RPBE on r²SCAN geometries gives the O primary knock-on atom (PKA) in HfO<sub>2</sub> (hafnium oxide) (monoclinic baddeleyite structure, axes a < b < c, β = 99°, bonded to 3 Hf, 192-atom cell at 0 K, kicked about 3° off the line of one of its bonds, towards that neighbour, 3° from pointing at a bonded neighbour, 68° from the c axis, on a line that passes 0.1 Å from the Hf atom 2.0 Å ahead, one trajectory after a recoil of 35.7 eV) (remark: not checked against measurements) a stored energy of the relaxed damage of 4.80 eV.